The (010) surface of TlReO$_{4}$ (thallium perrhenate) (Pbcn) was studied in r²SCAN+rVV10, where its ionization potential (IP) equals 7.21 eV.
Li$_{3}$Sb(OH)$_{6}$Cl$_{2}$(10$\bar{1}$0) (P321) was studied in r²SCAN+rVV10, where its ionization potential (IP) equals 7.75 eV.
Within r2SCAN, Ca$_{2}$Ge$_{3}$O$_{8}$(31$\bar{1}$) (C2/m) is found to have an ionization potential (IP) of 6.77 eV.
The (100) surface of TiO(NO$_{3}$)$_{2}$ (titanyl nitrate) (C2/c) was studied in r²SCAN+U+rVV10, where its ionization potential (IP) equals 8.64 eV.
Within r2SCAN, AcWO$_{4}$Cl(100) (P2$_{1}$/c) is found to have an ionization potential (IP) of 8.52 eV.
Within r²SCAN+rVV10, zinc-blende mercury telluride(110) is found to have an ionization potential (IP) of 5.02 eV. Experimentally, HgTe (F-43m) has an ionisation energy of 5.5 eV (photoelectric threshold).
La$_{2}$MgHfO$_{6}$(111) (P2$_{1}$/c) was studied in r2SCAN, where its ionization potential (IP) equals 6.05 eV.
Within r2SCAN, Li$_{4}$TeO$_{5}$(010) (P$\bar{1}$) is found to have an ionization potential (IP) of 6.11 eV.
KNbO$_{2}$(0001) (P$\bar{6}$m2) was studied in r2SCAN, where its ionization potential (IP) equals 2.69 eV.
Within r2SCAN, NiAl$_{6}$TiO$_{12}$(01$\bar{1}$2) (R$\bar{3}$) is found to have an ionization potential (IP) of 7.11 eV.
Within r2SCAN, Cd$_{2}$OS(102) (I$\bar{4}$2d) is found to have an ionization potential (IP) of 6.01 eV.
Mg$_{2}$IrH$_{5}$(101) (P4/nmm) was studied in r2SCAN, where its ionization potential (IP) equals 3.30 eV.
Within r²SCAN+rVV10, Na$_{2}$AgAs(100) (Pnma) is found to have an ionization potential (IP) of 3.24 eV.
Within r2SCAN, NaAlGeO$_{4}$(010) (Pna2$_{1}$) is found to have an ionization potential (IP) of 5.70 eV.
NaTaS$_{2}$(0001) (P$\bar{6}$m2) was studied in r2SCAN, where its ionization potential (IP) equals 2.02 eV.
Within r²SCAN+rVV10, the (01-12) surface of CeThO4 (R-3m) is found to have an ionization potential (IP) of 6.29 eV.
AgInSn$_{2}$Se$_{2}$S$_{4}$(001) (I4$_{1}$/amd) was studied in r2SCAN, where its ionization potential (IP) equals 5.83 eV.
The (0001) surface of ScH2Br (R-3m) was studied in r2SCAN, where its ionization potential (IP) equals 4.38 eV.
Within r²SCAN+U, Ca$_{2}$VWO$_{6}$(010) (P2$_{1}$/c) is found to have an ionization potential (IP) of 4.29 eV.
Li$_{2}$CuI$_{3}$(310) (Cmc2$_{1}$) was studied in r²SCAN+rVV10, where its ionization potential (IP) equals 5.35 eV.
K$_{6}$Sn$_{2}$SiS$_{9}$(011) (Pnma) was studied in r2SCAN, where its ionization potential (IP) equals 4.80 eV.
KLiTh$_{2}$O$_{5}$(001) (I4/mcm) was studied in r2SCAN, where its ionization potential (IP) equals 2.94 eV.
Within r2SCAN, BeAl$_{2}$SnN$_{4}$(010) (Pmn2$_{1}$) is found to have an ionization potential (IP) of 5.12 eV.
Within r²SCAN+rVV10, TlNdS$_{2}$(0001) (R$\bar{3}$m) (remark: 4f levels left out) is found to have an ionization potential (IP) of 4.61 eV.